Computed values

## MoRu3Al2 (P4/mmm, #123), fixed MoRu3Si2 cell
r2SCAN results
lowest zone-center optical phonon frequency (negative if imaginary): 133.8 cm^-1

## 9R-BaRuO3 (R-3m, #166), +0.8% strain applied along the [0001] axis
PET-MAD-S 1.6 (machine-learned potential) results
lowest zone-center optical phonon frequency (negative if imaginary): 52.29 cm^-1

## IrGaO4 (I41md, #109)
PBEsol results
lowest zone-center optical phonon frequency (negative if imaginary): 143.1 cm^-1

## La2Rh (R-3m, #166), (0001) biaxial strain, ε = -1.6%
r2SCAN results
lowest zone-center optical phonon frequency (negative if imaginary): 60.78 cm^-1

## TiMoS4 (R3m), -1.6% uniaxial strain along [1-100]
rVV10 results
lowest zone-center optical phonon frequency (negative if imaginary): 29.59 cm^-1

## open-framework Si (Si24)
GFN1-xTB (tight binding) results
lowest zone-center optical phonon frequency (negative if imaginary): 46.53 cm^-1

## LaAgOSe (P4/nmm, #129), under uniaxial strain of +2% in the [001] direction, other dimensions fixed
PBEsol results
lowest zone-center optical phonon frequency (negative if imaginary): 41.65 cm^-1

## BaMgSe2 (R3m, #160)
PET-MAD-S 1.6 (machine-learned potential) results
lowest zone-center optical phonon frequency (negative if imaginary): 99.90 cm^-1

## Cu2CdGeTe4 (I-42m)
r2SCAN results
lowest zone-center optical phonon frequency (negative if imaginary): 43.92 cm^-1
orientation-averaged phonon thermal conductivity at room temperature: 5.433 W/(m K)
lattice thermal conductivity κ_⊥ (normal to c) at room temperature: 5.756 W/(m K)
lattice thermal conductivity in the c direction at room temperature: 4.786 W/(m K)
average κ_L at room temperature (isotopically pure): 5.524 W/(m K)

## B2AsN (P-4m2, #115), (001) biaxial strain, ε = +0.5%
MACE-MPA-0 (machine-learned potential) results
remark: doubtful: it relaxed to a cell whose proportions differ from the given one's by over 8%
lowest zone-center optical phonon frequency (negative if imaginary): 314.2 cm^-1

## CaCuB (P-6m2, #187)
N12 results
remark: doubtful: it relaxed to a cell whose proportions differ from the given one's by over 8%
lowest zone-center optical phonon frequency (negative if imaginary): 189.3 cm^-1

## SbI3Br2Cl6 (P-1)
r2SCAN+D3(BJ) results
lowest zone-center optical phonon frequency (negative if imaginary): 34.47 cm^-1

## Nb4Au (C2/m, #12)
HSE06 results
lowest zone-center optical phonon frequency (negative if imaginary): 62.53 cm^-1

## SrAl2O4 (P21/m, #11)
SevenNet-0 (machine-learned potential) results
lowest zone-center optical phonon frequency (negative if imaginary): 107.6 cm^-1

## Mg5ZnTe6 (P-31m, #162), +2% strain applied along the [0001] axis
PET-MAD-S 1.6 (machine-learned potential) results
lowest zone-center optical phonon frequency (negative if imaginary): 36.01 cm^-1

## ScGeTe3 (P-31m, #162)
r2SCAN+D3(BJ) results
lowest zone-center optical phonon frequency (negative if imaginary): 56.24 cm^-1

## Nb4Se3S (P-6m2), at 10 GPa
PBEsol results
lowest zone-center optical phonon frequency (negative if imaginary): 92.09 cm^-1

## BaGeO3 (R-3), +1% biaxial strain in the (11-20) plane, other dimensions held
r2SCAN results
lowest zone-center optical phonon frequency (negative if imaginary): 86.57 cm^-1
orientationally averaged electronic relative permittivity ε_r,∞: 3.845
directionally averaged long-wavelength refractive index: 1.961
expt.: unstrained BaGeO3 (hexagonal): refractive index 1.678 (at 589 nm, least principal value)

## VRuCo2 (P4/mmm)
HSE12s results
lowest zone-center optical phonon frequency (negative if imaginary): 173.7 cm^-1

## MnRh2Ti (Fm-3m)
HSE06 results
lowest zone-center optical phonon frequency (negative if imaginary): 197.2 cm^-1

## LaLuCu2O2Se2 (P4mm), +2% biaxial strain in the (100) plane, other dimensions held
r2SCAN+D4 results
lowest zone-center optical phonon frequency (negative if imaginary): 37.81 cm^-1
orientationally averaged electronic relative permittivity ε_r,∞: 7.293
directionally averaged long-wavelength refractive index: 2.700

## Mg4SbPN6 (Cm, #8)
PET-OMAD-S (machine-learned potential) results
lowest zone-center optical phonon frequency (negative if imaginary): 175.5 cm^-1

## TiNbMoZn (P4mm, #99), -1% strain applied along the [001] axis
PBEsol results
lowest zone-center optical phonon frequency (negative if imaginary): 147.5 cm^-1

## Cs2SrCaI6 (Fm-3m, #225)
PBEsol results
lowest zone-center optical phonon frequency (negative if imaginary): -25.69 cm^-1
orientationally averaged electronic relative permittivity ε_r,∞: 3.432
directionally averaged long-wavelength refractive index: 1.853
extraordinary minus ordinary refractive index: 0.000